Simulation summary

At the Boltzmann equation in the hybrid HSE06 level, BaAg2Te2 (space group Pnma) (temperature: 300) shows a phonon ⟨Γ/ω⟩ at room temperature (HSE06, BTE) of 10.74 %.
According to Boltzmann equation in the hybrid HSE06+D3, Ge$_{2}$SiAs (space group R$\bar{3}$m, No. 166) (temperature: 300) has a phonon ⟨Γ/ω⟩ at room temperature (HSE06, BTE) of 0.28 % and a proportion of lattice thermal conductivity due to interband phonon tunnelling at room temperature (Boltzmann transport, HSE06) of 0.71 %.
At the Boltzmann equation in the hybrid HSE06 level, MgMnO$_{3}$ ilmenite (temperature: 300, grain: 20) shows a phonon ⟨Γ/ω⟩ at room temperature (HSE06, BTE) of 0.87 % and a proportion of lattice thermal conductivity due to interband phonon tunnelling at room temperature (Boltzmann transport, HSE06) of 1.48 %.
At the Boltzmann equation in the hybrid HSE06 level, ZnTcO$_{3}$ (space group R3c, No. 161) (temperature: 300) shows a phonon ⟨Γ/ω⟩ at room temperature (HSE06, BTE) of 2.48 % and a proportion of lattice thermal conductivity due to interband phonon tunnelling at room temperature (Boltzmann transport, HSE06) of 7.02 %.
At the Boltzmann equation in the hybrid HSE06 level, Ni5O8 (space group R-3m) (temperature: 300) shows a phonon ⟨Γ/ω⟩ at room temperature (HSE06, BTE) of 0.71 % and a proportion of lattice thermal conductivity due to interband phonon tunnelling at room temperature (Boltzmann transport, HSE06) of 1.24 %.
According to Boltzmann equation in the hybrid HSE06, Ba$_{2}$FeWO$_{6}$ (space group I4/mmm, No. 139) (temperature: 300) has a phonon ⟨Γ/ω⟩ at room temperature (HSE06, BTE) of 2.28 % and a proportion of lattice thermal conductivity due to interband phonon tunnelling at room temperature (Boltzmann transport, HSE06) of 7.19 %.